Computed values

[rev-vdW-DF2//r2SCAN+rVV10] Rh(111) with an adatom, reaction Rh* + 2 HCOOH(g) → Rh(HCOO)2(g) + H2(g) at the added Rh atom (originally bonded to 3 Rh), in-plane supercell area: 1.55 nm2 (remark: not checked against measurements; its electronic state is in doubt; r2SCAN+rVV10's magnetism here may be an artefact): overall ΔE per removed atom = 1.58 eV
[rev-vdW-DF2//r2SCAN+rVV10] In₂O₃ in its bulk form (Ia-3), etch reaction 1/2 In2O3(s) + 3 HCl(g) + NH3(g) → InCl3(NH3)(g) + 1.5 H2O(g) (remark: only r2SCAN+rVV10 has a lab check's verdict; the last uptake includes an O atom's return to its site): overall ΔE per removed atom = -1.54 eV
[RPBE//r2SCAN+rVV10] ZnO in its bulk form (P63mc), etch reaction ZnO(s) + 2 HCl(g) + 2 CO(g) → ZnCl2(CO)2(g) + H2O(g) (remark: only r2SCAN+rVV10 has a lab check's verdict): overall ΔE per removed atom = -0.87 eV
[RPBE//r2SCAN+rVV10] F-terminated α-Al₂O₃(0001) (15.3 F/nm²), reaction Al* + 3 F* + CF3COOH(g) → Al vacancy + AlF2(CF3COO)(g) + HF(g) at a top Al atom (originally bonded to 3 O and 3 F), in-plane supercell area: 1.37 nm2 (remark: r2SCAN+rVV10 missed its lab check on which materials etch): overall ΔE per removed atom = 2.37 eV
[rev-vdW-DF2//r2SCAN+rVV10] bulk NiF2 (P42/mnm), etch reaction NiF2(s) + CH4(g) → NiF(CH3)(g) + HF(g) (remark: only r2SCAN+rVV10 has a lab check's verdict): overall ΔE per removed atom = 3.75 eV
[rev-vdW-DF2//r2SCAN+rVV10] CoCl₂ in its bulk form (R-3m), etch reaction CoCl2(s) + 2 CO(g) → CoCl2(CO)2(g) (remark: only r2SCAN+rVV10 has a lab check's verdict; another spin state is close in energy): overall ΔE per removed atom = -0.44 eV
[rev-vdW-DF2//r2SCAN+rVV10] bulk LaF3 (P-3c1), etch reaction LaF3(s) + en(g) → LaF3(en)(g) (en = ethylenediamine) (remark: only r2SCAN+rVV10 has a lab check's verdict): overall ΔE per removed atom = 2.45 eV
[HSE06-D3(BJ)//r2SCAN+rVV10] AlF₃ in its bulk form (R-3c), etch reaction AlF3(s) + 2 NH3(g) → AlF3(NH3)2(g) (remark: only r2SCAN+rVV10 has a lab check's verdict): overall ΔE per removed atom = 0.42 eV